Q: What does rev-vdW-DF2 + harmonic transition-state theory give for out-diffusion of oxygen at the (111) face of copper (2.0 O atoms/nm², from the lowest-energy site at a depth of 2.15–4.3 Å to the lowest-energy site within 2.15 Å below the surface)?
A: The log10 of the rate constant in s⁻¹ (200 °C) is 3.5, the log10 of the rate constant in s⁻¹ (300 °C) is 5.1 and the log10 of the rate constant in s⁻¹ (400 °C) is 6.2.

Task: estimate the r²SCAN ΔSCF result for a Hf atom (bonded to 7 O at 2.01 to 2.30 Å; 5.2 Å into the amorphous HfO2 from the electrode's outer plane) in a stack of Ru(0001)/a-HfO2/Ru(0001) (remark: atoms' shifts narrowly missed their lab check; one small model of the interface; the stack has a lower, rebuilt form; the oxide's binding energies are probably too high).
Answer: difference of the Hf 4f binding energy from that of gaseous HfF4 (the solid's counted from the Fermi level, and the gas's from the vacuum level) -9.23 eV

Task: estimate the optB88-vdW//PBE0-D3(BJ) result for the gas-phase reaction Al(CH3CH2CH2CH2)(CH3)2 → AlH(CH3)2 + CH3CH2CHCH2 (remark: the same calculation in ωB97M-V missed its lab check).
Answer: reaction enthalpy at 298 K 105.4 kJ/mol

Q: What does r²SCAN give for Na migration by the vacancy mechanism in ZrN in Fm-3m (on Zr's site, paired with a vacancy of Zr) (remark: not checked against measurements; activation energies built on it missed their lab check)?
A: The migration barrier (in all three dimensions) is 3.84 eV and the top of the highest hop in which the guest moves (above the lowest guest-vacancy pair) is 2.29 eV.

Task: estimate the HSE result for amorphous indium gallium oxide (In:Ga = 2:1) with self-trapped holes forming a peroxide defect of charge +2 (within a few Å of a VBM O site, initial bond lengths: O–Ga 1.94 Å, O–In 2.14 and 2.14 Å) (remark: a learned potential made the glass; not checked against measurements, and a related check on crystals missed; a single hole may be bound too weakly; one site in one model).
Answer: effective correlation energy U -0.83 eV

Q: What does HISS give for V_O defect in amorphous In-Ga-Zn oxide, In/Ga/Zn = 5/1/3 (averaged over sites) (remark: a learned potential made the glass; leaves out levels buried in the valence band, so may be too shallow; some of its traps are shallow in r2SCAN, and may ionise in a larger cell)?
A: The filled Kohn-Sham defect level relative to the conduction band minimum (charge 0) is -1.45 eV.

Task: estimate the ωB97M-V//r²SCAN+rVV10 result for the reaction O-H* + SiH3(NSi2H6) → O-SiH3* + disilazane on amorphous SiO2 with 4.1×10¹⁴ OH/cm² (surface cell area 1.45 nm²) (remark: r2SCAN+rVV10 missed its lab check on barriers; one patch of a glass that a learned potential made; the slab has a lower form).
Answer: activation barrier (from the adsorbed state) 0.72 eV and transition-state energy (relative to the separated reactants) -0.07 eV

Task: estimate the LAK on r²SCAN geometries result for an O atom (neighbours Zn at 1.95 Å (which has 4 O), Zn at 1.97 Å (4 O), Zn at 1.99 Å (3 O), Zn at 2.04 Å (4 O); 3.16 Å from the defect) at an O vacancy (charge +1; the missing O was bonded to 1 Ga and 2 Zn; nearest metals Zn at 1.7 Å, Zn at 1.8 Å, Ga at 2.5 Å, Zn at 2.7 Å and Zn at 2.8 Å) in amorphous Ga-Zn-O with Ga:Zn = 1:5 (remark: not checked against measurements; a learned potential made the glass; this form is never the stable one in HSE06).
Answer: isotropic ¹⁷O hyperfine coupling -34.4 MHz, principal ¹⁷O hyperfine value (smallest in size) -25.1 MHz, principal ¹⁷O hyperfine value (middle in size) -25.2 MHz and principal ¹⁷O hyperfine value (largest in size) -52.8 MHz

Q: What does HSE06 ΔSCF on r²SCAN+rVV10 geometries give for a C atom (in C9H24HfN3; bonded to 3 H and C; one of 3 alike) of the adsorbed product of the step N-H* + Hf(NEtMe)4 → N-Hf(NEtMe)3* + HNEtMe on (NH2 + H)/AlN(10-10) (one Al-NH2 bond per top Al, one N-H bond per top N) (coverage 1.08 × 10¹⁴ cm⁻²) (remark: not checked against measurements; the product may have lower forms)?
A: The core-level C 1s binding-energy shift (relative to C bonded to 3 H and C in gaseous Hf(NEtMe)4) is -1.53 eV.

Task: estimate the transition-state theory on RPBE with PBEsol's prefactor result for an Au adatom on Pd(111) (remark: the same calculation in r2SCAN+rVV10 missed its lab check on barriers; the slab's magnetism may be an artefact).
Answer: rate per path of hopping in the easiest direction (25 °C) 1.8e+10 s⁻¹ and rate per path of hopping in the easiest direction (100 °C) 4.3e+10 s⁻¹

Task: estimate the r²SCAN ΔSCF on HSE06 geometries result for an O atom (bonded to 2 Si at 1.62 to 1.64 Å with an angle of 146°; 5.1 Å into the amorphous SiO2 from the interface) in a stack of SiO2 on Si3N4 (model 2) (remark: atoms' shifts narrowly missed their lab check; one small model of the interface).
Answer: core-level O 1s binding-energy shift (relative to the mean line inside the amorphous SiO2) 0.17 eV

Task: estimate the ωB97M-V//ωB97X-D3(BJ) result for the electron-attachment-induced cleavage of vapor-phase CH2SiH3 into neutral SiH2CH2 and the atomic hydrogen anion (parent molecule: silylmethyl radical) (remark: not checked against measurements).
Answer: thermochemical threshold energy at 0 K 1.62 eV